Computed values

Mg5NiPt4 (P4/mmm) by r²SCAN -> reflectance (450 nm) 60 %, reflectance (550 nm) 60 %, reflectance (633 nm) 65 %, reflectance (650 nm) 67 %
CaScAg6 (#12) by r²SCAN -> reflectance (450 nm) 52 %, reflectance (550 nm) 57 %, reflectance (633 nm) 59 %, reflectance (650 nm) 60 %
ScRuIrAl (F-43m) by r²SCAN -> reflectance (450 nm) 31 %, reflectance (550 nm) 50 %, reflectance (633 nm) 46 %, reflectance (650 nm) 43 %
YZnGa (#71) by r²SCAN -> reflectance (450 nm) 41 %, reflectance (550 nm) 42 %, reflectance (633 nm) 52 %, reflectance (650 nm) 54 %